Zr2RuAl3 in R-3m, #166 / DFT-HSE06 / calculated E_g 0.0 eV